* LaY3N4 (Pm-3m): r2SCAN enthalpy of mixing ΔH_mix from the Fm-3m end members LaN and YN 76.31 meV per atom
* LaYN2 (P4/mmm): PET-OMat-S (machine-learned potential) enthalpy of mixing ΔH_mix from the Fm-3m end members LaN and YN 81.18 meV per atom